Computed values

Q: What does MS0 give for triclinic CrAlCa2F10 (space group P-1, #2) (remark: doubtful: it includes the strain energy of another functional's geometry)?
A: The alloy formation enthalpy from the C2/c parent compounds CaCrF5 and CaAlF5 is 0.965 meV atom⁻¹.